Task: estimate the r2SCAN ΔSCF on r2SCAN+rVV10 geometries result for a C atom (in C3H7Cl2Si; bonded to 3 H and C) of reacted Si(nPr)Cl3 (split into C3H7Cl2Si (on Cu) and Cl (on Cu)) on bare Cu(111) (coverage 1.14 per nm²) (remark: not checked against measurements; other products may be lower).
Answer: initial-state part of the C 1s shift (relative to C bonded to 3 H and C in gaseous Si(nPr)Cl3, after adding the adsorbate-free surface's work function) 0.08 eV

Task: estimate the r2SCAN ΔSCF on r2SCAN+rVV10 geometries result for a C atom (in C4H11OSi; bonded to 3 H and C) of reacted SiMe3(OEt) (split into C4H11OSi (on Ru) and CH3 (on Ru)) on Ru(0001) (clean surface) (0.99 nm⁻² coverage) (remark: not checked against measurements; other products may be lower).
Answer: initial-state part of the C 1s shift (relative to C bonded to 3 H and C in gaseous SiMe3(OEt), after adding the adsorbate-free surface's work function) 1.14 eV

Q: What does r2SCAN ΔSCF on r2SCAN+rVV10 geometries give for a C atom (bonded to O, and to Hf of the surface) of intact adsorbed CO on hydroxylated monoclinic HfO2(-111), with 2.3 terminal OH and 2.3 bridging OH per nm² (coverage 0.76 per nm²) (remark: not checked against measurements)?
A: The initial-state part of the C 1s shift (relative to C bonded to O in gaseous CO) is 0.79 eV.

Task: estimate the r2SCAN ΔSCF on r2SCAN+rVV10 geometries result for a C atom (in C5H9N2, which has no bond to the surface; bonded to H, C and N; one of 2 alike) of reacted 1,3-dimethylimidazol-2-ylidene (turned into C5H9N2 (with H from the slab, with no bond to the surface)) on (111) face of TiN with a full O adlayer, one-third H-capped, occupying the positions of the missing next N layer (1.08 nm⁻² coverage) (remark: not checked against measurements; an idealized termination; other products may be lower).
Answer: initial-state part of the C 1s shift (relative to C bonded to H, C and N in gaseous IMe, after adding the adsorbate-free surface's work function) 2.01 eV

Q: What does r2SCAN ΔSCF on r2SCAN+rVV10 geometries give for a C atom (in C2H3O2; bonded to 2 O and C) of reacted acetic acid (split into C2H3O2 (on Al) and H (on O)) on clean α-Al2O3(0001) surface (0.73 nm⁻² coverage) (remark: not checked against measurements; other products may be lower)?
A: The initial-state part of the C 1s shift (relative to C bonded to 2 O and C in gaseous AcOH) is 0.17 eV.

Q: What does r2SCAN ΔSCF on r2SCAN+rVV10 geometries give for a C atom (bonded to 3 C) of intact adsorbed Pt(MeCp)Me3 on bare (100)-oriented silicon surface with asymmetric dimers in a primitive (2×2) pattern (0.85 nm⁻² coverage) (remark: not checked against measurements; partly dissociated, with a bond stretched by over 18%; at best metastable, as a reacted form is lower)?
A: The initial-state part of the C 1s shift (relative to C bonded to 3 C and Pt in gaseous Pt(MeCp)Me3) is 0.29 eV.

Q: What does r2SCAN ΔSCF on r2SCAN+rVV10 geometries give for a C atom (in CH3Al; bonded to 3 H and Al) of reacted AlHMe2 (split into CH3Al (on Mo), H (on Mo) and CH3 (on Mo)) on Mo(110) (clean surface) (0.89 nm⁻² coverage) (remark: not checked against measurements; other products may be lower)?
A: The initial-state part of the C 1s shift (relative to C bonded to 3 H and Al in gaseous AlHMe2, after adding the adsorbate-free surface's work function) is 0.43 eV.